Computed values

Calculations on Hg2GaWO6 (Imm2) (no spin) with r2SCAN yield a ρ_calc of 9.19 g/cm^3 and an atomisation energy per atom of 4.36 eV per atom. With r2SCAN+U+rVV10, we obtain for Tl2CoI4 (P2_1) a mean atomic volume of 38.8 Å3/atom. With r2SCAN+U, we obtain for PbMn19O20 (I4/m) (remark: the magnetic order is undecided) a magnetic moment per atom of 0.12 μB/atom. Calculations on LaOsIr3B4 (P2) with PBE yield a magnetic moment per atom of 0.00 μB/atom. With PBE, we obtain for HoAl4 (Imma) a B0 of 77 GPa. With r2SCAN, we obtain for ZrNbO4F (P222_1) a ρ_calc of 4.75 g/cm^3, an energy above the convex hull of competing phases of 33 meV atom⁻¹ and an atomisation energy per atom of 6.82 eV per atom. Calculations on MgCoSb (F-43m) with r2SCAN yield a site magnetic moment (max.) of 0.95 μ_B, a μ_0M_s of 0.00 T, an abs((N_↑ − N_↓)/(N_↑ + N_↓)) at EF of 0.0 % and a min(E_non-FM) − EFM of -19 meV per magnetic atom. With PBE, we obtain for rubidium aluminate (Cmce) a ρ_calc of 3.44 g/cm^3 and an atomisation energy per atom of 5.10 eV per atom. With r2SCANh, we obtain for Ba4HfTi3O12 (R3m) a mean atomic volume of 13.3 Å3/atom. With PBEsol, we obtain for TaWFeB2 (Cmmm) a PBEsol saturation magnetization μ_0M_s of 0.00 T. With HSE06, we obtain for KNa2Bi (Fm-3m) a theoretical VBM–CBM gap of 0.46 eV. Calculations on Nb4Co5Ni2Ga4 (I-42m) with r2SCAN yield a site magnetic moment (max.) of 1.50 μ_B, a μ_0M_s of 0.38 T, an abs((N_↑ − N_↓)/(N_↑ + N_↓)) at EF of 3 % and a min(E_non-FM) − EFM of 13 meV per magnetic atom. With HSE06 with spin-orbit coupling, we obtain for ThNH (F-43m) a theoretical VBM–CBM gap of 2.98 eV. Calculations on NaFeS2 (R-3m) with r2SCAN yield an enthalpy of formation of -0.83 eV per atom. Calculations on ThUCP (P4/nmm) with r2SCAN yield an enthalpy of formation of -0.85 eV per atom. With r2SCAN, we obtain for Ba3HfRe2O9 (Cmmm) a mean atomic volume of 13.6 Å3/atom.